PET-OMat-S (machine-learned potential) predicts that intermetallic Ta8Pt [I4/mmm] has a Voigt–Reuss–Hill shear modulus of 57.50 GPa, a polycrystalline Young's modulus (Hill) of 157.4 GPa, an elastic stiffness constant C11 of 272.3 GPa, an elastic stiffness constant C12 of 158.4 GPa, an elastic stiffness constant C13 of 170.5 GPa and an elastic stiffness constant C33 of 255.8 GPa.
r2SCAN+rVV10+SOC gives intermetallic MoIr2 (010) [Cmcm] (14.3 Å film) (remark: doubtful: it includes the strain energy of another functional's geometry) a surface energy per unit area of 3.79 J m⁻².
r²SCAN predicts that the point defect C(N) (next to 2 In, 3 Sc and 1 Y) in yttrium scandium indium nitride Y3Sc2InN6 [Cm] (1 in 12) has a unit-cell edge length a of 17.28 angstrom, a b of 3.358 angstrom, a lattice constant c of 5.859 angstrom, an average distance from the dopant site to its 6 nearest neighbors of 2.352 angstrom and a relative change in mean atomic volume of 1.061 %.
r²SCAN predicts that the (0001) surface of Pd2SnSe3 [P-3m1] (5.0 Å film) has a theoretical band gap Eg of 0.00 eV.
r2SCAN+SOC predicts that the point defect Sn(In) in intermetallic Nb3In [P4/mmm] (1 in 8) has a N(E) within ~0.4 eV of EF of 0.624 states/eV per atom.
HISS gives a two-dimensional crystal of calcium manganese chloride CaMnCl6 [C2] (2 layers) a theoretical band gap Eg of 2.69 eV.
Hartree-Fock gives Sc substituting for Ti in MgZrTiO5 [Cmc21] (1 in 6) a total spin moment per cell of 1 μ_B and a largest local magnetic moment (spin contribution) of 0.902 μ_B.
r²SCAN gives MgGa2Te4 [C2] a hole effective mass mh* harmonically averaged over directions of 0.340 m_0.
r²SCAN predicts that Cr substituting for Si in BaSi2 [P4332] (1 in 16) has a unit-cell edge length a of 6.766 angstrom, an average distance from the dopant site to its 3 nearest neighbors of 2.521 angstrom and a relative change in mean atomic volume of 1.127 %.
r²SCAN gives a neutral Zr vacancy (14-fold site) in Zr6PdBi2 [P31m] (27-atom cell, from the pure elements) a formation energy of 2.48 eV.
GGA-PBEsol gives the (010) surface plane of scandium rhodium germanide ScRhGe [Pnma] (4.1 Å film) a workfunction of 4.10 eV.
HSE gives the (010) surface plane of lithium tantalum oxide Li2TaO3 [C2/m] (4.4 Å film) a surface energy per unit area of 2.00 J m⁻².
r²SCAN gives ordered Si0.125Ge0.875 [Amm2] an average nearest-neighbor distance around Ge (CN = 4) of 2.453 angstrom.
MACE-MPA-0 (machine-learned potential) gives Mn2Co5RhAl8 [I4/mmm] an E_f of -0.57 eV atom⁻¹.
PET-OMat-S (machine-learned potential) predicts that the point defect C(N)[0] (site 3 of 3) in Zr4VC2N3 [Imm2] (30-atom cell, from the pure elements) has a formation energy of 1.76 eV.
SevenNet-0+D3(BJ) (machine-learned potential) gives BaAlGaO4 [P63] a maximum phonon frequency at Γ (simulation cell) of 905.2 cm^-1.